Simulation summary

compound, symmetry, system, theory, remark, result
Ti₄C₃N, R3̄m, "(C_N + N_C) defect complex, charge: 0", DFT-r2SCAN, -, energy cost of swapping two nearby atoms -0.16 eV
bismutocolumbite (bismuth niobate), -, "(100)-oriented surface, top layer 2 O, then NbO₂", DFT-r2SCAN, -, surface energy per unit area 0.8 J m⁻²
BaB₂Se₄, Cccm, barium self-interstitial (Baᵢ), r²SCAN+rVV10 with HSE06 band edges, further charges may be stable, unpaired electron number in the q = +2 state 0.00; unpaired electron number in the q = +1 state 1
GaTe₀.₆₃₆S₀.₃₆₄, P6₃/mmc, random solid solution, r²SCAN+rVV10, -, enthalpy of mixing 31.9 meV per atom; enthalpic interaction parameter 0.276 eV per shared site; density 4.90 g/cm^3; departure of the cell volume from Vegard's law (positive if larger) 2.0 %